First-principles data

HSE06 run on barium platinum oxide (Ba₂PtO₂) [I4/m] finished: average volume per atom = 20.9 Å³/atom